[hybrid DFT (HSE06)] β-silicon nitride, Al–C defect pair (Al_Si–C_Si), charge 0, spin 1/2, about C1 symmetry, nucleus: C with 3 N at 1.35 to 1.41 Å, part of the defect, 2.58 Å from the atom with the most spin: smallest-magnitude principal value of the ¹³C hyperfine tensor = -0.47 MHz, ¹³C hyperfine principal value A2 (intermediate in magnitude) = -0.76 MHz, largest-magnitude principal value of the ¹³C hyperfine tensor = 1.72 MHz, core-polarization contribution to the ¹³C isotropic hyperfine coupling constant = -0.07 MHz